Within DFT (LDA), In3CuAg4 (P3m1) is found to have a theoretical band gap of 0.00 eV.